Zr2CSi (space group Pmn21), (100) surface, 8.0 Å film
functional: PBEsol
mean distance to the nearest neighbour: 2.180 Å
distance between the film's outermost nuclei: 6.387 Å
shortest distance between two atoms: 1.943 Å

Cs₆Na₂Pb₇Sb (cesium sodium lead antimonide) (space group Cm), middle pair
functional: vdW-DF3-opt1
remark: doubtful: it includes the strain energy of another functional's geometry
interaction energy of the pair (negative for attraction): 0.241 eV

Sb₂AsSe₂ (space group C2/m), 2D sheet, 2 layers
functional: rVV10
electron affinity: 4.07 eV

Pd-Ni compound Pd₄Ni (space group I4/m)
functional: SevenNet-l3i5 (machine-learned potential)
elastic constant C44: 87.83 GPa
highest zone-centre vibration of the computed cell: 190.6 cm⁻¹
Poisson's ratio (Hill average): 0.372
longitudinal speed of sound in a polycrystal: 4.736 km/s
transverse speed of sound in a polycrystal: 2.138 km/s
elastic Debye temperature: 293.4 K

Fe4CoGa (space group P4/mmm), Sn substituting for Ga, 1 in 4
functional: r2SCAN+rVV10
substitution energy: 1.23 eV

Y₄N₂STe₂ (space group C2/m), neutral Te vacancy defect, 27-atom cell, from the pure elements
functional: r2SCAN+D3(BJ)-ATM
remark: doubtful: it includes the strain energy of another functional's geometry
defect formation energy: 3.85 eV

Y-Fe-In compound YFeIn₅ (space group P4/mmm), neutral antisite Y on the Fe sublattice, 28-atom cell, from the pure elements
functional: PET-OMat-S (machine-learned potential)
defect formation energy: 0.44 eV

cubic Y₂O₃, Nb substitutional on Y (site 1 of 2), 1 in 16
functional: PBEsol
substitution energy: 4.66 eV